We ran DFT (PBEsol) on a (112̄0) slab of barium silver silicide (Ba₂AgSi) (about 9 Å thick (on the ordered crystal's own axes), with Au for the outermost Ag) and found that its work function is 2.55 eV. When the (1 0 0) facet of palladium zinc silicide (Pd₅Zn₂Si) in Pbam (13.4 Å film) is calculated with DFT (r2SCAN), the work function is 4.49 eV. We ran DFT (LDA) on the (1 1 0) facet of Mg-Zr-Co compound MgZrCo₂ in Fm3̄m (8.6 Å film) (remark: doubtful: it includes the strain energy of another functional's geometry) and found that its surface energy is 2.04 J/m2. When Cs incorporated on the Rb sublattice (CsRb) (5-fold site) in Rb₂SiS₃ in C2/m (1 in 12) is calculated with hybrid DFT (HSE06) (remark: doubtful: it includes the strain energy of another functional's geometry), the substitution energy is -0.07 eV. When an isolated sheet of SrGe₂P₂ in R3̄m (2 layers) is calculated with hybrid DFT (HSE06), the electron affinity is 3.72 eV. When the (1 0 1) facet of calcium tin phosphide (Ca₄SnP) in P4/mmm (16.4 Å film) is calculated with DFT (PBEsol), the work function is 2.10 eV. We ran HISS on the (112̄0) facet of sodium gallium silicide (NaGaSi) in P6₃/mmc (4.1 Å film) and found that its calculated smallest direct gap is 1.175 eV. We ran WC on the (1 1 0) facet of half-Heusler LiMgN (3.5 Å film) and found that its electron affinity is 1.95 eV.